DFT results

Compound & Symmetry & Case & Functional & Strain along the (110) plane normal [%] \\
\hline
AuLi$_{2}$AsTe$_{4}$ & P-42m & -0.8% biaxial strain in the (110) plane & GGA-PBEsol & 0.958 \\